DFT results

Compound, Space group, Theory, Remark, Lowest optical phonon at the zone centre (negative if imaginary) [cm⁻¹]
PtCu2Al, R-3m, EAM (force field), doubtful: it relaxed to a cell whose proportions differ from the given one's by over 8%, 67.75
NaCrSe₂, "R3̄m, No. 166", DFT-r2SCAN, -, 132.6